gaseous SeOF (name: fluorooxoselenium) was studied in G0W0@ωB97X-D3(BJ)//ωB97X-D3(BJ) (remark: not checked against measurements), where its IE of occupied level 7, numbered from the top with degenerate levels merged equals 16.1 eV, its IE of occupied level 8, numbered from the top with degenerate levels merged equals 16.4 eV, its IE of occupied level 9, numbered from the top with degenerate levels merged equals 17.0 eV, its IE of occupied level 10, numbered from the top with degenerate levels merged equals 21.8 eV, its IE of occupied level 11, numbered from the top with degenerate levels merged equals 22.7 eV and its IE of occupied level 12, numbered from the top with degenerate levels merged equals 31.1 eV.